First-principles data

Within HSEsol, a sheet of HfZrVS6 (space group Cm) (2 layers) is found to have a largest spin moment on one atom of 1.073 μB.
Within r2SCAN meta-GGA, a nanosheet of ordered Hf0.5Zr0.5Se0.5Te1.5 (space group #8) (layer count 1) (remark: doubtful: it includes the strain energy of another functional's geometry) is found to have a formation energy of -1.14 eV/atom.
Within r2SCAN meta-GGA, HfTiAsP (space group P-6m2) is found to have a formation energy of -1.30 eV/atom.
Within r2SCAN meta-GGA, Se incorporated on the As sublattice in Al3 As1 P2 (space group #156) (1/4 substitution) is found to have a calculated widest gap near the Fermi level of 1.730 eV and a calculated gap between filled and empty levels of 0.000 eV.
A neutral Ti-site vacancy in titanium iridium germanide TiIrGe (space group #62) (supercell of 24 atoms) was studied in r2SCAN meta-GGA, where its mean outward shift of the defect site's first shell of neighbours equals -0.050 Å and its largest shift of a host atom equals 0.304 Å.
Within HSE06 hybrid DFT, Cr incorporated on the vanadium sublattice in rubidium vanadium arsenide Rb2VAs2 (space group #72) (1/6 substitution) is found to have a calculated widest gap near the Fermi level of 0.302 eV, a calculated gap between filled and empty levels of 0.302 eV, a net spin moment of the cell of 7 μB and a largest spin moment on one atom of 3.163 μB.
Within HSE06 hybrid DFT, Ca incorporated on the vanadium sublattice in A15 V3Co (1/24 substitution) is found to have a substitution energy of 4.81 eV.
Within HSE06 hybrid DFT, Ir substituting for Rh in La7Rh3 (space group P63mc) (1 in 12) (remark: doubtful: it includes the strain energy of another functional's geometry) is found to have a substitution energy of 0.03 eV.
Within DFT (PBEsol), a neutral Sc-site vacancy (site 1 of 2) in C2 Sb1 Sc4 Sn1 (space group #187) (supercell of 32 atoms) is found to have a density of states within about 0.4 eV of the Fermi level of 0.369 states/eV per atom.
Within HISS, intermetallic YScPd4Sn2 (space group #166) is found to have a density of states within about 0.4 eV of the Fermi level of 0.344 states/eV per atom.
A (110)-oriented surface of zirconium telluride Zr3Te (space group #123) (10.5 Å thick film) was studied in r2SCAN meta-GGA, where its mean distance to the nearest neighbour equals 3.029 Å, its distance between the film's outermost nuclei equals 8.425 Å and its shortest distance between two atoms equals 2.998 Å.
YGeBi (space group Cmcm) was studied in DFT (PBEsol), where its lowest optical phonon at the zone centre (negative if imaginary) equals 58.11 cm⁻¹.
The (100) surface of ZnIn2GeN4 (space group I-42m) (9.5 Å film) was studied in PET-OMAD-S (machine-learned potential), where its surface energy equals 2.36 J/m2.
Within DFT-LDA, As substituting for Ti (next to 10 Pd and 4 Ti) in Ti3Pd5 (space group P4/mmm) (16.7% As) is found to have a density of states within about 0.4 eV of the Fermi level of 0.790 states/eV per atom.
A neutral B-site vacancy in Al1 B1 N2 (space group #156) (36-atom supercell, referenced to the pure elements) was studied in LAK (remark: doubtful: it includes the strain energy of another functional's geometry), where its formation energy equals 6.22 eV.
Within MACE-MPA-0 (machine-learned potential), intermetallic PtNiCu2 (space group #99) is found to have a volume of 12.7 Å³/atom.
A (100)-oriented surface of aluminum zirconium tantalum oxide AlZrTaO6 (space group #102) (9.3 Å thick film) was studied in DFT-LDA, where its ionization potential equals 7.80 eV.
A (100)-oriented surface of tantalum germanide Ta3Ge2 (space group #127) (6.8 Å thick film) was studied in HSE06 hybrid DFT, where its density of states within about 0.2 eV of the Fermi level equals 0.676 states/eV per atom.
Within r2SCAN meta-GGA, intermetallic Hf3Mo2Pd (space group #65) is found to have a calculated band gap of 0.00 eV.
A neutral Au-site vacancy in gold indium antimonide AuInSb (space group #156) (supercell of 27 atoms) was studied in DFT-LDA, where its density of states within about 0.4 eV of the Fermi level equals 0.501 states/eV per atom.
Within DFT-LDA, Mo1 S5 Se1 Sn1 W1 (space group #8) is found to have a density of states within about 0.4 eV of the Fermi level of 0.237 states/eV per atom.
intermetallic Ru7Ni3 (space group #187) was studied in r2SCAN meta-GGA, where its density of states within about 0.4 eV of the Fermi level equals 1.026 states/eV per atom, its spin polarisation near the Fermi level equals -28.48 % and its largest spin moment on one atom equals 0.811 μB.
A (110)-oriented surface of H1 Mg1 N1 (space group #40) (3.5 Å thick film) was studied in LAK, where its electron affinity equals 2.48 eV.
Within r2SCAN+SOC, Sc incorporated on the Zr sublattice (site 1 of 2) in zirconium tantalum carbide Zr3Ta4C7 (space group #12) (1/9 substitution) is found to have a density of states within about 0.4 eV of the Fermi level of 0.243 states/eV per atom.